Calculations on an O atom (bonded to 3 In and 1 Ga; 2.95 Å from the defect) at interstitial H (charge -1; as a hydroxyl; nearest metals Ga at 2.5 Å, Ga at 2.7 Å, In at 2.7 Å, Zn at 2.7 Å and Ga at 2.8 Å) in amorphous InGaZnO4 with DFT-r2SCAN (remark: not checked against measurements; a learned potential made the glass; it may ionize in a larger cell; metals trap two of the electrons, and in HSE06 such forms are almost never as stable as charge +1; includes a lasting rearrangement of the glass; without the cell's charged background, about 0.2 eV higher per unit of positive charge; with the core hole its sign may differ) yield an initial-state oxygen 1s core-electron binding energy minus its mean value in the film without defects of 0.06 eV and an initial-state O 1s core-level shift (CLS) from the same atom's binding energy in the pristine structure of -0.19 eV.